Crystal, Symmetry, Case, Theory, Result
Ge2CO6, No. 21, -, GGA-PBE, calculated energy gap 3.20 eV
ordered In0.4Ga0.6As, No. 44, "-2.4% biaxial strain in (001), no Poisson relaxation", GGA-PBE, strain energy 12.75 meV/atom; half-trace of the in-plane stress tensor (compression negative) -3.360 GPa